Calculations on La2Co3RhPt6 (C2/m) with DFT (r2SCAN) (remark: not the ground state) yield a mean distance from Rh to its 8 nearest neighbours of 2.649 Å and a mean distance from Co to its 8 nearest neighbours of 2.609 Å. With DFT (PBEsol), we obtain for PtCo2Rh3Al6 (Cmmm) a mean distance from Rh to its 8 nearest neighbours of 2.567 Å.